the YNiBi(110) (F4̄3m)/B₆As(101̄1) (R3̄m) heterojunction was studied in r2SCAN+rVV10 with HSE06 band edges, where its valence band offset (film relative to the substrate) equals 2.07 eV and its conduction band offset (film relative to the substrate) equals -1.10 eV.